- the aqueous equilibrium [Pt(C3H4N2)(H2O)3]²⁺ ⇌ [Pt(C3H4N2)(OH)(H2O)2]⁺ + H⁺, ligand, in any protonation state: pyrazole: LC-ωPBE-D3(BJ)/SMD//B3LYP-D4 with no outer waters and a literature proton hydration energy (remark: the same calculation in ωB97M-V/SMD missed its lab check; the method's mean absolute error on like measurements is 4.1 log units) pKa (25 °C) 0.4
- the aqueous equilibrium [Fe(C10H13N2O8)(H2O)] ⇌ [Fe(C10H12N2O8)(H2O)]⁻ + H⁺, ligand, in any protonation state: ethylenediaminetetraacetate: r2SCAN-D4/SMD//B3LYP-D4 with 12 explicit outer waters (remark: the same calculation in ωB97M-V/SMD missed its lab check; the method's mean absolute error on like measurements is 2.6 log units) pKa (25 °C) -0.1
- ionization equilibrium [Au(C3H4N2)(H2O)]⁺ ⇌ H⁺ + [Au(C3H4N2)(OH)] in aqueous media, ligand, in any protonation state: imidazole: r2SCAN-D4/SMD//B3LYP-D4 with no outer waters and a literature proton hydration energy (remark: the same calculation in ωB97M-V/SMD missed its lab check; the method's mean absolute error on like measurements is 4.0 log units) pKa (25 °C) 2.5
- deprotonation of aqueous [Ba(C3H2O4)(H2O)8] to give [Ba(C3H2O4)(OH)(H2O)5]⁻, 2 H2O and H⁺, ligand, in any protonation state: malonate: PBE0-D3(BJ)/SMD//B3LYP-D4 with no outer waters and a literature proton hydration energy (remark: the same calculation in ωB97M-V/SMD missed its lab check; the method's mean absolute error on like measurements is 4.1 log units) pKa (25 °C) 17.8
- reaction [Mn(C4H5O6)(H2O)4]⁺ ⇌ [Mn(C4H4O6)(H2O)3] + H2O + H⁺ in aqueous solution, ligand, in any protonation state: L-tartrate: ωB97M-V/SMD//B3LYP-D4 with no outer waters and a literature proton hydration energy (remark: this method missed its lab check; the method's mean absolute error on like measurements is 4.1 log units) pKa (25 °C) -1.1, standard reaction free energy ΔG° at 25 °C -6.2 kJ mol⁻¹
- the aqueous equilibrium [B(C3H3O4)(OH)2(H2O)] ⇌ [B(C3H2O4)(OH)2]⁻ + H2O + H⁺, ligand, in any protonation state: malonate: ωB97M-V/SMD//B3LYP-D4 with 12 explicit outer waters plus a DLPNO-CCSD(T) correction found without them (remark: the same calculation in ωB97M-V/SMD missed its lab check; the method's mean absolute error on like measurements is 1.9 log units) pKa (25 °C) -3.3
- formation of [TaO(C2H4NO2)(OH)4]²⁻ and H⁺ from [TaO(C2H4NO2)(OH)3]⁻ and H2O in water, ligand, in any protonation state: glycinate: ωB97M-V/SMD//B3LYP-D4 with 12 explicit outer waters plus a DLPNO-CCSD(T) correction found without them (remark: the same calculation in ωB97M-V/SMD missed its lab check; the method's mean absolute error on like measurements is 1.9 log units) pKa (25 °C) 12.6
- acid dissociation [Cu(C3H4N2)2(H2O)4]²⁺ ⇌ [Cu(C3H4N2)2(OH)(H2O)2]⁺ + H2O + H⁺ in water, ligand, in any protonation state: imidazole: ωB97M-V/C-PCM//B3LYP-D4 with no outer waters and a literature proton hydration energy (remark: the same calculation in ωB97M-V/SMD missed its lab check) pKa (25 °C) 4.3
- reaction [Cd(C4H5O6)(H2O)6]⁺ ⇌ [Cd(C4H4O6)(H2O)5] + H2O + H⁺ in aqueous solution, ligand, in any protonation state: L-tartrate: ωB97M-V/SMD//B3LYP-D4 with no outer waters and a literature proton hydration energy (remark: this method missed its lab check; the method's mean absolute error on like measurements is 4.1 log units) pKa (25 °C) -1.2, standard reaction free energy ΔG° at 25 °C -6.6 kJ mol⁻¹
- aqueous equilibrium [Cd(C6H6O7)(H2O)3] + 2 H2O ⇌ [Cd(C6H5O7)(H2O)5]⁻ + H⁺, ligand, in any protonation state: citrate: ωB97M-V/SMD//B3LYP-D4 with 12 explicit outer waters (remark: this method missed its lab check; the method's mean absolute error on like measurements is 1.6 log units) pKa (25 °C) 1.5, standard reaction free energy ΔG° at 25 °C 8.7 kJ mol⁻¹
- the aqueous equilibrium [Cr(C6H5O7)(H2O)3] ⇌ [Cr(C6H5O7)(OH)(H2O)2]⁻ + H⁺, ligand, in any protonation state: citrate: ωB97M-V/C-PCM//B3LYP-D4 with no outer waters and a literature proton hydration energy (remark: the same calculation in ωB97M-V/SMD missed its lab check) pKa (25 °C) 3.6
- reaction [Ba(C2H4NO2)(H2O)8]⁺ ⇌ [Ba(C2H4NO2)(OH)(H2O)6] + H2O + H⁺ in aqueous solution, ligand, in any protonation state: glycinate: ωB97M-V/C-PCM//B3LYP-D4 with no outer waters and a literature proton hydration energy (remark: the same calculation in ωB97M-V/SMD missed its lab check) pKa (25 °C) 17.4